At the HSE06 level, the (010) face of FeSeS (P2₁/c) (13.8 Å film) shows a surface energy of 1.1 J/m2.
According to BEEF-vdW, the (101̄1) face of Mg₂Pd₃Sn₃ intermetallic (P6₃/mcm) (10.9 Å film) (remark: doubtful: it includes the strain energy of another functional's geometry) has a surface energy of 0.7 J/m2.